crystal  symmetry  system  method  remark  ¹⁷O isotropic hyperfine coupling constant [MHz]  A_dip(¹⁷O) (A∥ = A_iso + 2A_dip) [MHz]  net unpaired spin inside the atomic Voronoi polyhedron [electrons]
monoclinic HfO2  P21/c  S on O's site next to a vacancy of Hf, charge -1, spin 1/2, on the O site with 3 Hf at a mean 2.08 Å, about C1 symmetry, nucleus: O with 3 Hf at 2.03 to 2.18 Å, 5.01 Å from the atom with the most spin  PBEsol on HSE06 geometries  this charge is never the stable one  -2.41  -2.02  0.013